First-principles data

With r2SCAN, we obtain for Ti₄Co₃(145̄0) surface [#148] a surface energy γ of 2.1 J/m^2.